First-principles data

crystal & symmetry & system & method & remark & result \\
\hline
SrMgCoF6 & P-31c & at 300 K & r²SCAN+U & - & phonon frequency at 50% of cumulative κ_lat (grain size 100 nm) 64 cm-1; phonon frequency at 90% of cumulative κ_lat (grain size 100 nm) 164 cm-1 \\
Ta3Ru5B2 & P4/mbm & CB electrons & HSE06+SOC & - & maximum PF/τ at room temperature 0.56 ×10¹⁰ W/(m K² s); maximum PF/τ at 600 K 1.4 ×10¹⁰ W/(m K² s); maximum PF/τ at 900 K 1.6 ×10¹⁰ W/(m K² s) \\
BaCaGaF7 & P2/c & - & r2SCAN & - & volume per atom 13.9 Å³ per atom \\
Y4Zr3O12 & P1 & - & r2SCAN & - & static dielectric constant ε0 21.1 \\
VMo3Se8 & P-6m2 & - & r²SCAN+rVV10 & - & DOS-weighted average phonon frequency ωav 201 cm-1; ΘD from the first moment of the phonon DOS 386 K; largest frequency gap in the phonon band structure 7 cm-1; vibrational zero-point energy 37.4 meV/atom; isochoric specific heat capacity (298 K) 0.283 J/g·K \\
MgZn4Se5 & P3m1 & - & r2SCAN & - & heat of formation -0.96 eV per atom \\
Ba3Sr2CaTe6 & C2/m & - & r²SCAN and r²SCAN+rVV10 & - & maximum polar-mode LO frequency ωLO 178 cm-1 \\
WRu3 & P-6m2 & - & PBEsol+SOC & - & temperature coefficient of resistance (TCR) at room temperature 0.37 % per K; resistivity ρ at T = 77 K 2.3 uOhm cm; 8 nm wire resistivity at room temperature along the best of three axes 22 uOhm cm; current-weighted electron mean free path at room temperature 4.2 nm; Drude lifetime τD at room temperature 6.1 fs; electron thermal conductivity ke at room temperature (WF law) 42 W/m-K \\
TaTc & Pm-3m & p-type transport & r²SCAN+SOC & The undoped crystal's own electrons and holes change the coefficient by 10 μV/K or more up to 10²¹ per cm³ at 300 K, up to 10²¹ at 600 K and up to 10²¹ at 900 K, and the second set's often at heavier doping and lower temperature too. Those values hang on the overlap, and on giving electrons and holes the same relaxation time. HSE06 gives these bands no gap & Seebeck coefficient (1e+18 cm⁻³ doping, 900 K) 9 μV K⁻¹; Seebeck coefficient (1e+19 cm⁻³ doping, 900 K) 9 μV K⁻¹; Seebeck coefficient (1e+20 cm⁻³ doping, 900 K) 9 μV K⁻¹; Seebeck coefficient (1e+21 cm⁻³ doping, 900 K) 10 μV K⁻¹ \\
NaAgMoO4 & Pnma & - & r2SCAN & - & electron Fröhlich coupling constant 3.16; Eb (electron polaron) 118 meV; polaron effective mass m*p (electron) 1.7 m_e; dimensionless Fröhlich hole–phonon coupling constant 6.04; average LO phonon energy 36 meV \\
Bi2Sn2Te5 & P-3m1 & - & r²SCAN+rVV10 & - & square root of the per-axis mean-square displacement (MSD) of Bi at 0 K 0.038 Å; square root of the per-axis mean-square displacement (MSD) of Sn at 0 K 0.046 Å; square root of the per-axis mean-square displacement (MSD) of Te at 0 K 0.042 Å \\
KGeH & P21/m & at 300 K & r²SCAN+rVV10 & - & median mean free path of heat-carrying phonons 19 nm; κ-weighted median phonon speed 2.1 km/s; median relaxation time of heat-carrying phonons 8.5 ps \\
PbZrO3 & Imma & CB electrons & HSE06+SOC & - & maximum PF/τ at room temperature 2.6 ×10¹⁰ W/(m K² s); maximum PF/τ at 600 K 7.2 ×10¹⁰ W/(m K² s); maximum PF/τ at 900 K 13 ×10¹⁰ W/(m K² s) \\
NiVO4 & C2/m & - & r²SCAN+U & - & DOS-weighted average phonon frequency ωav 403 cm-1; ΘD from the first moment of the phonon DOS 773 K; largest frequency gap in the phonon band structure 99 cm-1; vibrational zero-point energy 74.9 meV/atom; isochoric specific heat capacity (298 K) 0.627 J/g·K \\
Ca2MgMoO6 & P21/c & p-type transport & HSE06+SOC & The holes are so heavy that they may hop rather than move in bands, which the calculation assumes & Seebeck coefficient (1e+18 cm⁻³ doping, 300 K) 774 μV K⁻¹; Seebeck coefficient (1e+19 cm⁻³ doping, 300 K) 576 μV K⁻¹; Seebeck coefficient (1e+20 cm⁻³ doping, 300 K) 380 μV K⁻¹; Seebeck coefficient (1e+21 cm⁻³ doping, 300 K) 198 μV K⁻¹ \\
Y2HfN3 & Immm & - & PBEsol+SOC & - & intrinsic resistivity at 300 K 15.0 uOhm cm \\
Li2ZrF6 & P-31m & - & r2SCAN & - & optical dielectric constant 2.27; phonon contribution to the static permittivity 6.79; refractive index 1.51; Δn 0.009; R (below Eg) 0.041; αel 6.98 Å³ per formula unit \\
Mn2VO6 & P42/mnm & at 300 K & r²SCAN+U & - & lattice thermal conductivity κL of an individual 100 nm crystallite along the a axis 13 W/m-K; single-grain lattice thermal conductivity κl (b axis, 100 nm grain) 13 W/m-K; c-axis lattice thermal conductivity of a single 100 nm grain 21 W/m-K \\
CuHgInTe3 & Cm & at 300 K & r²SCAN+rVV10 & - & 100 × F_cubic/F_harmonic at classical thermal displacements 24; percent 4-phonon contribution to τ⁻¹ of heat-carrying phonons 29; coherence contribution to lattice thermal conductivity in percent 4 \\
TaCl4 & C2/m & - & r²SCAN+rVV10 & - & average on-site harmonic force constant for tantalum 322 N/m; average on-site harmonic force constant for chlorine 113 N/m \\
Zn2OS & I-42d & - & r2SCAN & - & hull distance 65 meV/atom; cohesion energy 3.43 eV per atom; ρ 4.88 g/cc \\
LiGaRh4O8 & F-43m & at 300 K & r2SCAN & - & 100 × F_cubic/F_harmonic at classical thermal displacements 15; percent 4-phonon contribution to τ⁻¹ of heat-carrying phonons 3; coherence contribution to lattice thermal conductivity in percent 0.00 \\
Nb9O21(PO4) & I-4 & CB electrons & HSE06+SOC & - & Seebeck coefficient (1e+18 cm⁻³ doping, 900 K) -752 μV K⁻¹; Seebeck coefficient (1e+19 cm⁻³ doping, 900 K) -554 μV K⁻¹; Seebeck coefficient (1e+20 cm⁻³ doping, 900 K) -356 μV K⁻¹; Seebeck coefficient (1e+21 cm⁻³ doping, 900 K) -163 μV K⁻¹ \\
Dy3S2Cl5 & Pnma & - & r2SCAN & - & maximum phonon wavenumber 342 cm-1; frequency of the highest longitudinal optical (LO) mode at the Γ point 342 cm-1; DOS-weighted average phonon frequency ωav 166 cm-1; ΘD from the first moment of the phonon DOS 318 K; largest frequency gap in the phonon band structure 0 cm-1; vibrational zero-point energy 30.8 meV/atom \\